First-principles data

compound, method, remark, harmonic heat capacity (500 K) [J/(g K)], harmonic heat capacity (600 K) [J/(g K)]
a-(B2O3)0.341(SiO2)0.485(P2O5)0.174, r²SCAN+rVV10, a learned potential made the glass; the cells have voids, 1.05, 1.13